1. SnBiSb2 in P4/mmm: r2SCAN+rVV10 Bi 6p orbital occupancy per atom 2.9, band center ε_6p − EF of occupied Bi states -3.42 eV, Sb 5s orbital occupancy per atom 1.7, band center ε_5s − EF of occupied Sb states -9.07 eV, Sb 5p orbital occupancy per atom 3.3, band center ε_5p − EF of occupied Sb states -2.77 eV
2. NpLa2Rb3Te6 in C2/m, no. 12: r2SCAN+rVV10 Np 5f orbital occupancy per atom 4.2, VBM-referenced center of mass of the occupied Np 5f partial DOS -0.46 eV, Te 5s orbital occupancy per atom 1.7, VBM-referenced center of mass of the occupied Te 5s partial DOS -10.20 eV, Te 5p orbital occupancy per atom 4.8, VBM-referenced center of mass of the occupied Te 5p partial DOS -1.86 eV
3. Al9Pd4Sc11 in Cmmm, no. 65: r²SCAN Sc 3d orbital occupancy per atom 1.9, band center ε_3d − EF of occupied Sc states -1.95 eV, Pd 4d orbital occupancy per atom 9.2, band center ε_4d − EF of occupied Pd states -4.06 eV, Al 3p orbital occupancy per atom 2.5, band center ε_3p − EF of occupied Al states -2.47 eV
4. GaZn3Au in P21, no. 4: r²SCAN Au 5d orbital occupancy per atom 9.7, band center ε_5d − EF of occupied Au states -5.50 eV, Zn 3d orbital occupancy per atom 10, band center ε_3d − EF of occupied Zn states -7.96 eV, Ga 4s orbital occupancy per atom 1.6, band center ε_4s − EF of occupied Ga states -6.64 eV
5. C10H6Br2Cl2CuI2N2 in C2/c, no. 15: r2SCAN+rVV10 Cl 3p orbital occupancy per atom 5.6, VBM-referenced center of mass of the occupied Cl 3p partial DOS -1.55 eV
6. CrSi in P4/nmm, no. 129: r²SCAN Cr 3d orbital occupancy per atom 5.4, band center ε_3d − EF of occupied Cr states -2.28 eV, Si 3p orbital occupancy per atom 2.7, band center ε_3p − EF of occupied Si states -4.90 eV
7. Cu4Pt4Mn in I4/mmm, no. 139: r²SCAN Mn 3d orbital occupancy per atom 5.5, band center ε_3d − EF of occupied Mn states -2.93 eV, Pt 5d orbital occupancy per atom 9.1, band center ε_5d − EF of occupied Pt states -3.19 eV, Cu 3d orbital occupancy per atom 9.7, band center ε_3d − EF of occupied Cu states -2.61 eV
8. Ag3Zn3Al in P63/m: r²SCAN Ag 4d orbital occupancy per atom 9.8, band center ε_4d − EF of occupied Ag states -5.56 eV, Zn 3d orbital occupancy per atom 10, band center ε_3d − EF of occupied Zn states -7.90 eV, Al 3p orbital occupancy per atom 3.0, band center ε_3p − EF of occupied Al states -3.56 eV